Simulation summary

LaSO in #64
functional: r2SCAN
mean electron effective mass: 0.66 electron masses

Mn2Fe2CoPd2Ni in #69
functional: HISS
remark: doubtful: it includes the strain energy of another functional's geometry
energy of mixing from Fe4CoPd2Ni and Mn4CoPd2Ni in the I4/mmm structure: 59.92 meV/atom

Pb2Sn2S3Se in Pm, Ge substituting for Sn (next to 4 S and 2 Se), 1 in 8
functional: PBEsol
substitution energy: 0.49 eV

FrAgS in #63
functional: PET-MAD-S 1.6+D3(BJ) (machine-learned potential)
remark: doubtful: it relaxed to a cell whose proportions differ from the given one's by over 8%
volume: 34.7 Å³ per atom

RbKAu2 (110) surface in #38, thickness t = 10.0 Å
functional: LDA
calculated smallest direct gap: 0.487 eV

Pd2Se3 in #63, nanosheet, layer count 1
functional: rVV10
ionization potential: 4.87 eV

La2IrRhP2O2 in #115, rhodium-site indium, site fraction 1/4
functional: r2SCAN+rVV10
density of states within about 0.4 eV of the Fermi level: 0.382 states/eV per atom

Co3In2O8 (110) surface in #12, thickness t = 4.9 Å
functional: PBEsol
work function: 5.32 eV